Simulation summary

HSE06 predicts that an Au-on-Ni substitution in Ag3Cu2NiSn2 [#115] (1 in 4) (remark: doubtful: it includes the strain energy of another functional's geometry) has a substitutional energy of -0.3 eV. rVV10 gives Br substituting for S (site 1 of 5) in Pb4Sn2S5Se [Pm] (1 in 20) (remark: doubtful) a substitutional energy of -0.2 eV. LDA predicts that a Ru-on-Pt substitution in Pt2B [#194] (1 in 16) (remark: doubtful: it includes the strain energy of another functional's geometry) has a substitutional energy of 0.4 eV. r2SCAN predicts that a vanadium-on-Ti substitution in Zr2TiSi2 [#127] (1 in 6) has a substitutional energy of 0.5 eV. r2SCAN predicts that Ga substituting for Ge in Ag2ZnGeTe4 [I-4] (1 in 4) has a substitutional energy of -0.6 eV. HSE06 predicts that a Hg-on-In substitution in In4Ga3AlSe8 [#111] (1 in 8) (remark: doubtful: it includes the strain energy of another functional's geometry) has a substitutional energy of 0.9 eV. HSE06 predicts that a Si-on-C substitution in silver carbonate [#11] (1 in 6) (remark: doubtful: it includes the strain energy of another functional's geometry) has a substitutional energy of -3.2 eV. r2SCAN+SOC gives a Ga-on-Al substitution in ZrIn2Al [#139] (1 in 9) (remark: doubtful: it includes the strain energy of another functional's geometry) a substitutional energy of -0.2 eV. PET-OMAD-S (machine-learned potential) gives a Bi-on-Si substitution (next to 5 Si, 4 Ta and 1 W) in TaWSi4 [#12] (1 in 24) a substitutional energy of 3.3 eV. SevenNet-l3i5 (machine-learned potential) predicts that an As-on-Sn substitution in Cu4ZnSn [#216] (1 in 4) has a substitutional energy of 0.6 eV. r2SCAN predicts that a Zn-on-Co substitution in Hf2Ir2Co2InAl [#115] (1 in 8) has a substitutional energy of 0.6 eV. HSE06 gives an In-on-Mg substitution (4-fold site) in RbMg4Sb3 [#166] (1 in 16) a substitutional energy of 1.3 eV. r2SCAN predicts that a Mg-on-Ag substitution in Pd5AgSi [#123] (1 in 4) has a substitutional energy of -1.7 eV. LDA gives S substituting for Te in GaBiTe2 [R-3m] (1 in 14) (remark: doubtful: it includes the strain energy of another functional's geometry) a substitutional energy of -0.3 eV. SG4 gives a Se-on-Te substitution (site 2 of 2) in La4GeTe3 [#65] (1 in 12) (remark: doubtful: it includes the strain energy of another functional's geometry) a substitutional energy of -0.8 eV. r2SCAN+D3(BJ)-ATM predicts that a N-on-S substitution (4-fold site) in trivanadium tetrasulfide [#176] (1 in 16) (remark: doubtful: it includes the strain energy of another functional's geometry) has a substitutional energy of 1.3 eV. HSE06 gives Ge substituting for Al in YScPt4Al2 [P-6m2] (1 in 8) a substitutional energy of 0.8 eV. PBEsol predicts that Bi substituting for Zn in Mg2ZnO3 [P4/mmm] (1 in 8) has a substitutional energy of 4.8 eV. HSE06 gives a Bi-on-Ta substitution (site 2 of 2) in Ta2WMoN4 [#10] (1 in 8) a substitutional energy of 7.6 eV. r2SCAN+D3(BJ)-ATM predicts that a Br-on-Cl substitution in Fr2AgInCl6 [#225] (1 in 24) has a substitutional energy of 0.4 eV. r2SCAN gives Nb substituting for Si in fluorite-type CoSi2 [Fm-3m] (1 in 16) a substitutional energy of 0.6 eV. MACE-MPA-0 (machine-learned potential) predicts that a Fe-on-Co substitution in cubic Laves phase HfCo2 (1 in 16) has a substitutional energy of 0.0 eV. r2SCAN gives a W-on-Ti substitution (14-fold site) in Ti2Pt2Cu2InAl [#115] (1 in 8) a substitutional energy of 2.7 eV. MACE-MPA-0 (machine-learned potential) predicts that Co substituting for Mn in Nb6MnAl [Pm-3] (1 in 4) has a substitutional energy of 0.2 eV. LDA predicts that a Hg-on-Ga substitution in CaGa2As2 [#194] (1 in 28) (remark: doubtful: it includes the strain energy of another functional's geometry) has a substitutional energy of 0.5 eV. r2SCAN+SOC predicts that a Cl-on-Br substitution in Rb2PdI2Br4 [#139] (1 in 16) (remark: doubtful: it includes the strain energy of another functional's geometry) has a substitutional energy of -0.2 eV. LDA gives a Ta-on-Ge substitution in Sc5Ge3 [#193] (1 in 12) (remark: doubtful: it includes the strain energy of another functional's geometry) a substitutional energy of 3.9 eV. HSE06 predicts that a Cd-on-Mg substitution in Mg2Cu3P [#194] (1 in 12) (remark: doubtful: it includes the strain energy of another functional's geometry) has a substitutional energy of 0.6 eV. r2SCAN+rVV10 gives a Ni-on-Mg substitution in magnesium peroxide [#205] (1 in 16) a substitutional energy of 3.5 eV. PBEsol gives a Sb-on-Se substitution (next to 4 La and 1 Se) in lanthanum diselenide [#12] (1 in 16) (remark: doubtful: the cells may differ in a second way, such as a distortion that only some of them made, so their differences needn't come from the stated change) a substitutional energy of 2.1 eV. r2SCAN+rVV10 gives a Fe-on-vanadium substitution in corundum-type vanadium(III) oxide (1 in 16) (remark: doubtful: it includes the strain energy of another functional's geometry) a substitutional energy of 2.7 eV. r2SCAN gives a Cu-on-Ti substitution in ramsdellite titanium dioxide (1 in 8) a substitutional energy of 9.9 eV.